First-principles data

orthorhombic Ti4SiC2 [Cmcm], (130) slab by r²SCAN+rVV10 → workfunction 4.22 eV
trigonal Lu2O2S [P-3m1] by r²SCAN+D4 → magnetization M 0.00 μB per atom